First-principles data

SevenNet-l3i5 (machine-learned potential) gives rhombohedral ordered Sn0.4375Si0.5625 in No. 160 a bulk modulus of 54 GPa.
PBE+D3(BJ) gives CaF2-type AuIn2 a density of states within about 0.2 eV of the Fermi level of 0.351 states/eV per atom and a mean Fermi velocity of 11.37 10⁵ m/s.